{"formula": "Cd1 S2 Sn1", "sg": "P63mc", "xc": "MS2", "average electron effective mass [mₑ]": 0.34}
{"formula": "ordered CdSiP0.5Sb0.5As", "sg": "C2", "xc": "PBEsol", "average electron effective mass [mₑ]": 0.08}